DFT results

| compound | space group | functional | remark | heat of formation [eV per atom] |
|---|---|---|---|---|
| W3Ta | Pmm2 | LDA | doubtful: it includes the strain energy of another functional's geometry | 0.11 |